DFT results

short-circuited TiN(111)/ZrO2(001)/TiN(111) capacitor with a polar Pca2_1 film and Ti-terminated electrodes, 8 cation planes thick, rock-salt TiN strained to fit the film, abrupt single-domain model, polarization counted from cubic fluorite, with 1/2 F added for each outermost cation at its top interface, polarized toward the top interface / TASK on r2SCAN+rVV10 geometries (remark: not checked against measurements; a band edge is near the Fermi level in r2SCAN+rVV10, so carriers may spill into the film in the reference capacitor; electrons in the film probably pin an interface's barrier in the reference capacitor) / top-contact Schottky barrier for electrons minus that of the stoichiometric contact 0.85 eV
short-circuited Pt/o-Hf0.5Zr0.5O2/Pt heterostructure (polar Pca2_1 phase, all layers (111)-oriented), 6 cation planes thick, ordered alloy, fcc Pt strained to fit the film, abrupt single-domain model, polarization counted from cubic fluorite, with Al in place of all the outermost cations and 1/2 O removed for each outermost cation at its top interface, polarized toward the top interface / TASK on r2SCAN+rVV10 geometries (remark: not checked against measurements; an electrode reconstructed; an electrode reconstructed in the reference capacitor) / top-contact Schottky barrier for electrons minus that of the stoichiometric contact 0.57 eV
a shorted capacitor of wurtzite Al0.67Sc0.33N (0001) between Pt(111) electrodes, 8 cation planes thick, ordered alloy with zigzag chains of the rarer cation, fcc Pt strained to fit the film, abrupt single-domain model, with Ga in place of all the outermost cations at its top interface, polarized toward the top interface / LDA on r2SCAN+rVV10 geometries (remark: not checked against measurements) / top-contact Schottky barrier for electrons minus that of the stoichiometric contact 0.04 eV
ferroelectric o-phase (Pca21) HfO2 (001) layer between two grounded Mo (110) contacts, 8 cation planes thick, bcc Mo strained to fit the film, abrupt single-domain model, polarization counted from cubic fluorite, with 1/2 O removed and 1/2 N added for each outermost cation at its top interface, polarized away from the top interface / TASK on r2SCAN+rVV10 geometries (remark: not checked against measurements) / top-contact Schottky barrier for electrons minus that of the stoichiometric contact 0.17 eV
short-circuited Rh/o-Hf0.5Zr0.5O2/Rh heterostructure (polar Pca2_1 phase, all layers (111)-oriented), 6 cation planes thick, ordered alloy, fcc Rh strained to fit the film, abrupt single-domain model, polarization counted from cubic fluorite, with 1/2 O removed and 1/2 F added for each outermost cation at its top interface, polarized away from the top interface / LDA on r2SCAN+rVV10 geometries (remark: not checked against measurements) / top-contact Schottky barrier for electrons minus that of the stoichiometric contact -0.29 eV
short-circuited TaN(111)/Hf0.5Zr0.5O2(001)/TaN(111) capacitor with a polar Pca2_1 film and Ta-terminated electrodes, 8 cation planes thick, ordered alloy, rock-salt TaN strained to fit the film, abrupt single-domain model, polarization counted from cubic fluorite, with 1/2 H added for each outermost cation at its top interface, polarized away from the top interface / RPBE on r2SCAN+rVV10 geometries (remark: not checked against measurements; an electrode reconstructed in the reference capacitor) / top-contact Schottky barrier for electrons minus that of the stoichiometric contact -0.10 eV
a shorted capacitor of polar (Pca21) HfO2 (001) between Ti-ended TiN(111) electrodes, 8 cation planes thick, rock-salt TiN strained to fit the film, abrupt single-domain model, polarization counted from cubic fluorite, with 1/2 F added for each outermost cation at its top interface, polarized away from the top interface / LDA on r2SCAN+rVV10 geometries (remark: not checked against measurements) / top-contact Schottky barrier for electrons minus that of the stoichiometric contact 0.18 eV
ferroelectric o-phase (Pca21) Hf0.5Zr0.5O2 (111) layer between two grounded Ru (0001) contacts, 6 cation planes thick, ordered alloy, hcp Ru strained to fit the film, abrupt single-domain model, polarization counted from cubic fluorite, with Zr in place of all the outermost cations at its top interface, polarized away from the top interface / TASK on r2SCAN+rVV10 geometries (remark: not checked against measurements) / top-contact Schottky barrier for electrons minus that of the stoichiometric contact 0.00 eV
ferroelectric o-phase (Pca21) ZrO2 (001) layer between two grounded W (110) contacts, 8 cation planes thick, bcc W strained to fit the film, abrupt single-domain model, polarization counted from cubic fluorite, with 1/2 O added for each outermost cation at its top interface, polarized toward the top interface / RPBE on r2SCAN+rVV10 geometries (remark: not checked against measurements) / top-contact Schottky barrier for electrons minus that of the stoichiometric contact -0.62 eV